First-principles data

HSE06 (relaxed in HSE06) run on interstitial O2 in low-density a-InGaZnO4 (4.75 g/cm³), at a site beside a void where it rests at charge 0 as a triplet O2 molecule, with O bonded to no metal, and O bonded to Zn at 2.45 Å, Fermi level at the conduction band minimum, against O2 gas (remark: a learned potential made the glass; not checked against measurements, and a related check on crystals missed; without dispersion; one site in one model; includes a lasting rearrangement of the glass) finished: formation energy (charge -1) = -0.66 eV, formation energy (charge -2) = -0.66 eV